Calculated properties

## Ca2PbF6 (P-3m1, trigonal), +1% (11-20) biaxial strain
HSE06@PBE results
computed E_gap: 6.09 eV

## HfWC2 (P4/mmm), on the lattice of HfTaC2
PW91 results
computed E_gap: 0.00 eV

## Ce2CoAgIn (Pmc21, orthorhombic), +2% (100) biaxial strain
PBE results
computed E_gap: 0.00 eV

## AlGa3N4 (Cm), +1.5% shear strain between [001] and [010]
GLLB-SC results
computed E_gap: 4.10 eV
observed: Al0.25Ga0.75N (alloy, amorphous): optical gap 4.1 eV (film, from transmission cutoff near 300 nm, UV-visible transmission)